Calculated properties

## Ir(111) on BaF2(110) (fluorite structure)
r2SCAN+rVV10 results
remark: this method failed a lab check: a work of adhesion's change between two substrates
work of separation: 0.520 J/m²
work of adhesion (at most twice the metal's surface energy): 0.522 J/m²
contact angle: 145 degrees